Computed values

[PBEsol] Pd_3 on hydroxylated m-HfO2(-111) (2.3 terminal and 2.3 bridging OH groups per nm²), lowest-energy structure found, unreacted with the surface (remark: the same calculation in r2SCAN+rVV10 missed its lab check): binding energy per atom relative to isolated adatoms (positive = bound) = -0.21 eV, adatom detachment energy (one atom, final state an isolated adatom) = -0.25 eV, formation energy per atom with respect to bulk metal = 1.98 eV, mean adsorption energy per atom relative to free atoms (positive = exothermic) = 2.47 eV
[RPBE-D3//r2SCAN+rVV10] SiMe3Cl adsorbed on a free monolayer of MoSe2, intact molecule, surface coverage 0.66 nm^-2 (remark: not checked against measurements): electronic adsorption energy ΔE_ads, exothermic negative = -0.45 eV
[r2SCAN molecular dynamics] bare MgO(100) slab, one impact of a neutral 15 eV Ar atom, incident along the normal, aimed at a point 0.1 Å from the middle of the widest gap between the top atoms, on a line that passes 1.40 Å from O at the top and 1.45 Å from Mg at the top, slab at 0 K, depths below the host's highest atom, negative above it (remark: the total energy wasn't well conserved; one trajectory, not a mean): potential energy change at 74 fs = 12.25 eV, potential energy change at 107 fs = 6.81 eV, potential energy change at 125 fs = 3.66 eV, potential energy change at 138.7 fs = 5.53 eV, potential energy change at 151.8 fs = 5.23 eV, potential energy change at 164.9 fs = 4.78 eV
[r2SCAN] V_O near the SiO2/GaN(1-100) interface, 0.7 Å deep in a-SiO2, measured from interface 1 (remark: one site in one model; shallow levels aren't counted): q(E_F = E_VBM), GaN = 1 e, stable charge q at the GaN conduction-band edge Fermi level position = 0.00 e